DFT results

Compound & Symmetry & Case & Theory & Remark & Result \\
\hline
C10H10Br4N2Pt & C2/m & - & r²SCAN+D3(BJ) & doubtful & relative permittivity εr (electronic contribution, averaged over directions) 3.927; orientationally averaged refractive index in the long-wavelength limit 1.982 \\
ScHfGa & P4/nmm & - & PET-MAD-S 1.6 (machine-learned potential) & - & Voigt–Reuss–Hill shear modulus 30.42 GPa; VRH Young's modulus 80.48 GPa; elastic stiffness constant C11 108.7 GPa; elastic stiffness constant C12 64.38 GPa; elastic stiffness constant C13 46.76 GPa; elastic stiffness constant C33 150.3 GPa \\
Ga3AlP2As2 & Fmm2 & +1% biaxial strain in the (100) plane & HSE06 hybrid DFT & - & calculated band gap 1.87 eV \\
tetragonal In5CuCo4 & P4/mmm & - & DFT (PBEsol) & - & cell volume per atom 14.9 Å³ per atom \\